First-principles data

Calculations on the point defect Va_{S}^0 (site 3 of 10) in NbS10W4 (#8) (relative to the pure elements, supercell of 30 atoms) with r2SCAN+D3(BJ)+SOC (remark: doubtful: it includes the strain energy of another functional's geometry) yield a formation energy of 3.5 eV.
Calculations on the point defect N_{C}^0 (site 2 of 2) in C4Hf5N (#12) (relative to the pure elements, supercell of 30 atoms) with r2SCAN+D3(BJ)-ATM (remark: doubtful: it includes the strain energy of another functional's geometry) yield a formation energy of -1.8 eV.
Calculations on the point defect Va_{I}^0 in a sheet of I6Mg2Mn (relative to the pure elements, supercell of 36 atoms) with HSE (remark: doubtful: it includes the strain energy of another functional's geometry) yield a formation energy of 3.8 eV.
With r2SCAN+SOC, we obtain for a neutral Ga interstitial in Ga3Al4P2As5 (R3m) (56-atom cell, from the pure elements) (remark: doubtful: it includes the strain energy of another functional's geometry) a formation energy of 3.5 eV.
With GGA-PBEsol, we obtain for a neutral Pd vacancy (11-fold site) in Pd7AlGe2 (I4/mmm) (30-atom cell, from the pure elements) a formation energy of 1.5 eV.
With r2SCAN+D3(BJ)-ATM, we obtain for a neutral Y-on-Ca antisite in CaYAgIn (F-43m) (32-atom cell, from the pure elements) a formation energy of -0.2 eV.
Calculations on a neutral Si-on-Ge antisite (site 1 of 3) in SnSi7C2Ge6 (Imm2) (32-atom cell, from the pure elements) with BEEF-vdW (remark: doubtful: it includes the strain energy of another functional's geometry) yield a formation energy of -0.2 eV.
With PET-OMat-S (machine-learned potential), we obtain for a neutral C interstitial in Rh2ZnIn5 (P42/m) (32-atom cell, from the pure elements) a formation energy of 3.3 eV.
With PET-OMat-S (machine-learned potential), we obtain for the point defect Va_{Co}^0 (site 1 of 2) in Co6IrNi (#187) (relative to the pure elements, supercell of 24 atoms) a formation energy of 1.8 eV.
With PET-OMat-S (machine-learned potential), we obtain for the point defect Va_{Ga}^0 (site 1 of 3) in AlGa5P2Sb4 (#1) (relative to the pure elements, supercell of 24 atoms) a formation energy of 2.2 eV.
Calculations on the point defect Va_{Ir}^0 in AlCuIrZr (#216) (relative to the pure elements, supercell of 32 atoms) with MACE-MPA-0 (machine-learned potential) yield a formation energy of 2.0 eV.
With r²SCAN, we obtain for the point defect Pt_{P}^0 in BaP2Pt (#10) (relative to the pure elements, supercell of 32 atoms) a formation energy of 1.1 eV.